{"formula": "the reaction Ru(CO)2* → Ru(CO)* + CO* on Ru(0001)", "xc": "optB88-vdW//rev-vdW-DF2", "remark": "the same calculation in rev-vdW-DF2 missed its lab check", "barrier height from the adsorbed reactant to the transition state [eV]": 0.33}